First-principles data

| Crystal | Symmetry | System | Functional | Strain energy [meV/atom] | Mean in-plane stress (negative in compression) [GPa] |
|---|---|---|---|---|---|
| ZrHfSr2O6 | I4/m | (001) in-plane biaxial strain of -0.8% | DFT (LDA) | 1.737 | -2.667 |
| SnNiAg2 | P4/nmm | (001) in-plane biaxial strain of -4.5% | PET-OMAD-S (machine-learned potential) | 14.81 | -4.019 |
| Zn3Mg4O7 | R3m | (0001) in-plane biaxial strain of +0.5% | PET-OMat-S+D3(BJ) (machine-learned potential) | 0.497 | 1.685 |
| NbKH3 | Pm-3m | (111) in-plane biaxial strain of +1% | DFT-PBE | 0.893 | 1.321 |